Calculated properties

Q: What does DFT-r2SCAN give for intermetallic TaNb in #67?
A: The computed band gap is 0.00 eV.

Q: What does GW (G0W0@r2SCAN) give for NaSrP (sodium strontium phosphide) in #166?
A: The computed band gap is 1.83 eV.

Task: estimate the DFT-PBEsol result for Ca₃LaCd₄Si₄ (calcium lanthanum cadmium silicide) in #12.
Answer: computed band gap 0.00 eV

When unstrained Ti2S (Pnnm) is measured, the band gap is 0 eV (metallic, no gap).
Q: What does DFT-HSE06 give for Ti₂S (titanium sulfide) in #164 (on the lattice of Zr2S)?
A: The computed band gap is 0.00 eV.

Q: What does OFR2 give for SnGeTe4 in P-42c (remark: doubtful: so small a gap may close between the k-points)?
A: The computed band gap is 0.02 eV.

Task: estimate the DFT-HSE06 result for Sr₂Hf₃O₈ (strontium hafnium oxide) in #12.
Answer: computed band gap 5.95 eV

Q: What does DFT-r2SCAN give for Na2O in Pnma?
A: The computed band gap is 2.68 eV.

Task: estimate the DD-PBE0 result for Li₂Pb₂Se₃ (lithium lead selenide) in #12.
Answer: computed band gap 1.15 eV

Q: What does LAK give for K3OCl in P4/mbm (on the lattice of K3OBr)?
A: The computed band gap is 1.10 eV.

Q: What does DFT-PBEsol give for InGa₃N₃As in #8 (+1% biaxial strain in the (010) plane)?
A: The computed band gap is 0.00 eV.

Task: estimate the v2-sregTM result for BaIrF₆ (barium iridium fluoride) in #166 (-1.5% biaxial strain in the (11-20) plane) (remark: doubtful: the gap is so narrow that the bands may be crossed or inverted).
Answer: computed band gap 0.13 eV

Q: What does DFT-r2SCAN give for Ba₃Mn₂S₆ (barium manganese sulfide) in #139?
A: The computed band gap is 0.00 eV.

Q: What does HISS give for BaTiAs₂S₈ in #147?
A: The computed band gap is 1.70 eV.

Task: estimate the HSE12s result for Co₂AlGe (cobalt aluminum germanide) in #123.
Answer: computed band gap 0.00 eV

Q: What does evGW@r2SCAN give for ScInSe2 in P63/mmc (+2% biaxial strain in the (0001) plane, other dimensions held)?
A: The computed band gap is 0.77 eV.

Task: estimate the GW (G0W0@PBE) result for CaSiSeO₆ in #149 (on the lattice of CaGeSeO6).
Answer: computed band gap 5.02 eV